Simulation summary

gaseous Ni(Me-amd)2, name: bis(N,N'-dimethylacetamidinato)nickel by G0W0@ωB97X-D3(BJ)//ωB97X-D3(BJ) (remark: not checked against measurements) → electron binding energy of occupied level 13, numbered downward from the highest with degenerate levels taken together 13.1 eV, electron binding energy of occupied level 14, numbered downward from the highest with degenerate levels taken together 13.3 eV, electron binding energy of occupied level 15, numbered downward from the highest with degenerate levels taken together 13.7 eV, electron binding energy of occupied level 16, numbered downward from the highest with degenerate levels taken together 14.1 eV, electron binding energy of occupied level 17, numbered downward from the highest with degenerate levels taken together 14.5 eV, electron binding energy of occupied level 18, numbered downward from the highest with degenerate levels taken together 15.4 eV
gaseous Hf(NMe2)3, name: tris(dimethylamido)hafnium by G0W0@ωB97X-D3(BJ)//ωB97X-D3(BJ) (remark: not checked against measurements) → electron binding energy of occupied level 13, numbered downward from the highest with degenerate levels taken together 26.9 eV, electron binding energy of occupied level 14, numbered downward from the highest with degenerate levels taken together 39.0 eV, electron binding energy of occupied level 15, numbered downward from the highest with degenerate levels taken together 39.3 eV
gaseous MoO(acac), name: (acetylacetonato)oxomolybdenum by G0W0@ωB97X-D3(BJ)//ωB97X-D3(BJ) (remark: not checked against measurements; a ground state's spin is unsure) → electron binding energy of occupied level 13, numbered downward from the highest with degenerate levels taken together 14.5 eV, electron binding energy of occupied level 14, numbered downward from the highest with degenerate levels taken together 14.5 eV, electron binding energy of occupied level 15, numbered downward from the highest with degenerate levels taken together 15.0 eV, electron binding energy of occupied level 16, numbered downward from the highest with degenerate levels taken together 15.2 eV, electron binding energy of occupied level 17, numbered downward from the highest with degenerate levels taken together 15.5 eV, electron binding energy of occupied level 18, numbered downward from the highest with degenerate levels taken together 16.6 eV
gaseous NiCl2(NHMe2), name: dichloro(dimethylamine)nickel by G0W0@ωB97X-D3(BJ)//ωB97X-D3(BJ) (remark: not checked against measurements) → electron binding energy of occupied level 13, numbered downward from the highest with degenerate levels taken together 12.0 eV, electron binding energy of occupied level 14, numbered downward from the highest with degenerate levels taken together 12.4 eV, electron binding energy of occupied level 15, numbered downward from the highest with degenerate levels taken together 12.7 eV, electron binding energy of occupied level 16, numbered downward from the highest with degenerate levels taken together 13.1 eV, electron binding energy of occupied level 17, numbered downward from the highest with degenerate levels taken together 13.5 eV, electron binding energy of occupied level 18, numbered downward from the highest with degenerate levels taken together 13.8 eV